1. MgRu2O6 in P-31m: DFT (r2SCAN) rms displacement along one axis at 0 K (Mg) 0.054 Å, rms displacement along one axis at 0 K (Ru) 0.033 Å, rms displacement along one axis at 0 K (O) 0.054 Å
2. Cu2O in Pn-3m: DFT (r2SCAN) rms displacement along one axis at 0 K (Cu) 0.056 Å, rms displacement along one axis at 0 K (O) 0.059 Å
3. B20 CoSi in P213: DFT (r2SCAN) rms displacement along one axis at 0 K (Co) 0.036 Å, rms displacement along one axis at 0 K (Si) 0.044 Å
4. Fe3 Ge1 Sn1 in R-3m: DFT (r2SCAN) rms displacement along one axis at 0 K (Fe) 0.042 Å, rms displacement along one axis at 0 K (Sn) 0.036 Å, rms displacement along one axis at 0 K (Ge) 0.041 Å
5. Au1 In1 Sr1 in Pnma: DFT (r2SCAN) rms displacement along one axis at 0 K (Sr) 0.046 Å, rms displacement along one axis at 0 K (Au) 0.038 Å, rms displacement along one axis at 0 K (In) 0.042 Å
6. RbGdSe2 in R-3m: r²SCAN+rVV10 rms displacement along one axis at 0 K (Rb) 0.051 Å, rms displacement along one axis at 0 K (Gd) 0.036 Å, rms displacement along one axis at 0 K (Se) 0.043 Å
7. Fe11 O12 in P-1: r²SCAN+U rms displacement along one axis at 0 K (Fe) 0.042 Å, rms displacement along one axis at 0 K (O) 0.055 Å
8. La4MnOS6 in P63mc: DFT (r2SCAN) rms displacement along one axis at 0 K (La) 0.040 Å, rms displacement along one axis at 0 K (Mn) 0.054 Å, rms displacement along one axis at 0 K (O) 0.058 Å, rms displacement along one axis at 0 K (S) 0.055 Å
9. Ca5 O12 S1 Si2 in Pnma: DFT (r2SCAN) rms displacement along one axis at 0 K (Ca) 0.048 Å, rms displacement along one axis at 0 K (Si) 0.042 Å, rms displacement along one axis at 0 K (S) 0.046 Å, rms displacement along one axis at 0 K (O) 0.062 Å
10. Ga2 Mn3 Si1 Tb3 in P-62m: DFT (r2SCAN) rms displacement along one axis at 0 K (Tb) 0.035 Å, rms displacement along one axis at 0 K (Mn) 0.047 Å, rms displacement along one axis at 0 K (Ga) 0.042 Å, rms displacement along one axis at 0 K (Si) 0.053 Å
11. Ba1 S6 Sr5 in C2/m: r²SCAN+rVV10 rms displacement along one axis at 0 K (Ba) 0.038 Å, rms displacement along one axis at 0 K (Sr) 0.043 Å, rms displacement along one axis at 0 K (S) 0.054 Å
12. La1 Ni2 P2 in I4/mmm: DFT (r2SCAN) rms displacement along one axis at 0 K (La) 0.035 Å, rms displacement along one axis at 0 K (Ni) 0.047 Å, rms displacement along one axis at 0 K (P) 0.050 Å
13. Co1 Cr1 Mn1 O4 in P4122: r²SCAN+U rms displacement along one axis at 0 K (Co) 0.040 Å, rms displacement along one axis at 0 K (Mn) 0.037 Å, rms displacement along one axis at 0 K (Cr) 0.036 Å, rms displacement along one axis at 0 K (O) 0.052 Å
14. Ba2 O6 Sn1 Ti1 in Fm-3m: DFT (r2SCAN) rms displacement along one axis at 0 K (Ba) 0.034 Å, rms displacement along one axis at 0 K (Ti) 0.038 Å, rms displacement along one axis at 0 K (Sn) 0.028 Å, rms displacement along one axis at 0 K (O) 0.057 Å
15. Ge3 P4 in P-43m: DFT (r2SCAN) rms displacement along one axis at 0 K (Ge) 0.041 Å, rms displacement along one axis at 0 K (P) 0.050 Å
16. Nb1 O12 P4 in C2/c: DFT (r2SCAN) rms displacement along one axis at 0 K (Nb) 0.034 Å, rms displacement along one axis at 0 K (P) 0.042 Å, rms displacement along one axis at 0 K (O) 0.062 Å
17. Sr2MnN3 in P-1: DFT (r2SCAN) rms displacement along one axis at 0 K (Sr) 0.041 Å, rms displacement along one axis at 0 K (Mn) 0.037 Å, rms displacement along one axis at 0 K (N) 0.060 Å
18. hexagonal Mn5Si3 in P63/mcm: DFT (r2SCAN) rms displacement along one axis at 0 K (Mn) 0.041 Å, rms displacement along one axis at 0 K (Si) 0.047 Å
19. Cs3AsO4 in Pnma: DFT (r2SCAN) rms displacement along one axis at 0 K (Cs) 0.048 Å, rms displacement along one axis at 0 K (As) 0.042 Å, rms displacement along one axis at 0 K (O) 0.076 Å
20. La2ScTaO7 in Imma: DFT (r2SCAN) rms displacement along one axis at 0 K (La) 0.036 Å, rms displacement along one axis at 0 K (Sc) 0.041 Å, rms displacement along one axis at 0 K (Ta) 0.027 Å, rms displacement along one axis at 0 K (O) 0.057 Å
21. Sr2FePdO6 in R-3: r²SCAN+U rms displacement along one axis at 0 K (Sr) 0.042 Å, rms displacement along one axis at 0 K (Fe) 0.039 Å, rms displacement along one axis at 0 K (Pd) 0.030 Å, rms displacement along one axis at 0 K (O) 0.063 Å
22. LaInO3 in P63cm: DFT (r2SCAN) rms displacement along one axis at 0 K (La) 0.033 Å, rms displacement along one axis at 0 K (In) 0.034 Å, rms displacement along one axis at 0 K (O) 0.057 Å
23. B1 O3 Y1 in P-1: DFT (r2SCAN) rms displacement along one axis at 0 K (Y) 0.035 Å, rms displacement along one axis at 0 K (B) 0.052 Å, rms displacement along one axis at 0 K (O) 0.057 Å
24. B2 O6 Sc1 Y1 in R-3: DFT (r2SCAN) rms displacement along one axis at 0 K (Y) 0.038 Å, rms displacement along one axis at 0 K (Sc) 0.041 Å, rms displacement along one axis at 0 K (B) 0.052 Å, rms displacement along one axis at 0 K (O) 0.057 Å